Compound; Space group; System; Method; Remark; Conduction-band effective mass [m0]; measured
SrCaTiSnO6; Pmm2, orthorhombic; -; RPBE; doubtful; 1.76; -
AlIn3N4; Cm, monoclinic; -0.75% equibiaxial strain in (010); LDA; -; 0.09; -
B1 lithium chloride; -; +3% equibiaxial strain in (110); PBE; -; 0.47; -
Mg4As2S; P-6m2; -; r²SCAN; -; 0.19; -
PbTi2SnO6; P4/mmm; -; r²SCAN; doubtful; 0.70; -
YAlN2; P4/mmm, tetragonal; -; PBE+D2; -; 0.07; -
Be2ZnF6; C222, orthorhombic; (001)-plane biaxial strain: +2.4%, cell clamped out of plane; PBEsol; -; 0.81; -
SnPbSeTe; Pmn21, orthorhombic; under an applied pressure of 3 GPa; rev-vdW-DF2; -; 0.18; -
ilmenite CdTiO3; R-3; -; PBE; -; 2.19; -
TiO2-II; Pbcn; -3% uniaxial strain along [010], other dimensions held; GFN1-xTB (tight binding); doubtful; 3.28; unstrained TiO2 (anatase, I41/amd): electron mass 1 m_e (smallest effective mass, slightly oxygen-deficient)
MgZnGe2O6; R3, rhombohedral; -; PBE; -; 0.30; -
SnCdSe2; -; sheet, +1.5% uniaxial strain along a shortest lattice vector; WC; -; 0.32; -